YAu2Tl in Fm-3m; mBEEF; formation energy per atom -0.7 eV atom⁻¹
monoclinic MgSbTe2Br in C2/m; PBEsol; minimum optical phonon frequency ω_min at the Γ point (imaginary modes negative) 35.71 cm⁻¹; ε∞ (isotropic average) 10.59; zero-frequency electronic refractive index (directional average) 3.255